orthorhombic AgRb₂S₄Ta (No. 70); DFT-PBEsol; hole effective mass mh* harmonically averaged over directions 1.497 m_0